Computed values

Crystal  Symmetry  Case  Theory  Density of states within about 0.2 eV of the Fermi level [states/eV per atom]
Cr3N  P6322  -  HSE06 hybrid DFT  0.637
tetragonal TiMoRu6  P4/mmm  -  HSE06 hybrid DFT  0.863
orthorhombic SrPd2Pt2Ag  Imm2  -  DFT (PBEsol)  0.607
tetragonal Ag3TiAl4  P4/mmm  in the Ag3CoAl4 lattice  r2SCAN+rVV10  0.255